WC gives YHfInAl (P4mm) a calculated bandgap energy of 0.00 eV.
DFT (PBEsol) predicts that Cd$_2$GeSiAs$_4$ (I-4) (at p = 6 GPa) has a min. optical phonon freq. at Γ (imag. as negative) of 25.06 1/cm.
DFT (r2SCAN) gives Cs4Sr4P2BiAs (I4mm) a V/N of 42.6 Å³/atom.
Experiment gives CoSb2 (P21/c) a band gap of 0.17 eV (thermal gap). hybrid DFT (HSE06) predicts that cobalt diantimonide (I4/mcm) has a calculated bandgap energy of 0.00 eV.